First-principles data

1. amorphous In-Ga-Zn-O (In:Ga:Zn = 1:4:1), Ga atom (bonded to 5 O; 3.52 Å from the defect) at an O vacancy (charge 0; the missing O was bonded to 1 In, 2 Ga and 1 Zn; nearest metals Ga at 1.5 Å, Zn at 1.8 Å, In at 2.3 Å, Ga at 2.8 Å and Zn at 3.1 Å): LAK on r²SCAN geometries (remark: such values missed their lab check; a learned potential made the glass) quadrupole coupling C_Q of ⁷¹Ga 12.0 MHz
2. amorphous Ga-Zn oxide (Ga:Zn = 2:1), Ga atom (bonded to 4 O; 3.95 Å from the defect) at interstitial H (charge -1; as H on metal; nearest metals Ga at 1.7 Å, Ga at 1.8 Å, Zn at 2.7 Å, Zn at 3.0 Å and Ga at 3.1 Å): HSE06 on r²SCAN geometries (remark: such values missed their lab check; a learned potential made the glass; usually not the lowest form at this charge) quadrupole coupling C_Q of ⁷¹Ga -26.4 MHz